According to LAK on r2SCAN geometries, an O atom (bonded to 3 In and 1 Zn; 3.71 Å from the defect) at an O vacancy (charge 0; the missing O was bonded to 3 In; nearest metals In at 1.8 Å, In at 1.9 Å, In at 2.2 Å, Zn at 3.4 Å and Zn at 3.5 Å) in a-In-Zn-O (cation ratio In:Zn = 5:1) (remark: such values missed their lab check; a learned potential made the glass; it may ionize in a larger cell; includes a lasting rearrangement of the glass) has a quadrupole coupling C_Q of ¹⁷O of 1.79 MHz.

According to LAK on r2SCAN geometries, an O atom (bonded to 3 Ga; 2.93 Å from the defect) at an O vacancy (charge 0; the missing O was bonded to 3 Ga; nearest metals Ga at 1.4 Å, Ga at 1.5 Å, Ga at 2.8 Å, Ga at 3.4 Å and Ga at 3.6 Å) in a-Ga-Zn-O (cation ratio Ga:Zn = 2:1) (remark: such values missed their lab check; a learned potential made the glass; includes a lasting rearrangement of the glass) has a quadrupole coupling C_Q of ¹⁷O of 5.22 MHz.

According to r²SCAN, an O atom (bonded to 4 In; to 3 In and 1 Zn without the defect; 2.08 Å from the defect) at an O vacancy holding one H (charge +1; as H on metal; the missing O was bonded to 3 In; nearest metals In at 2.1 Å, In at 2.2 Å, In at 2.5 Å, Zn at 3.1 Å and Zn at 3.1 Å) in a-In-Zn-O (cation ratio In:Zn = 2:1) (remark: such values missed their lab check; a learned potential made the glass) has a quadrupole coupling C_Q of ¹⁷O of 3.33 MHz and a field-gradient asymmetry η of 0.38.

At the LAK on r2SCAN geometries level, an O atom (bonded to 2 In and 2 Ga; 2.44 Å from the defect) at an O vacancy holding two H (charge 0; as two H on metals; the missing O was bonded to 3 In and 1 Ga; nearest metals In at 2.1 Å, Ga at 2.2 Å, In at 2.3 Å, In at 2.4 Å and In at 3.3 Å) in a-In-Ga-O (cation ratio In:Ga = 3:1) (remark: such values missed their lab check; a learned potential made the glass) shows a quadrupole coupling C_Q of ¹⁷O of 3.17 MHz.